With GGA-PBEsol, we obtain for Ge2Si2C (Imm2) (-3.6% biaxial strain in the (100) plane, other dimensions held) a D(E) averaged from about 0.2 eV below to about 0.2 eV above EF of 0.092 states/eV per atom, a strain energy Es of 36.32 meV per atom and a direction-averaged in-plane stress σip (positive for tension) of -10.27 GPa.
Calculations on Sr2ZrPbO6 (C2/m) with SOGGA11 yield an electron effective mass m* of 0.41 m0.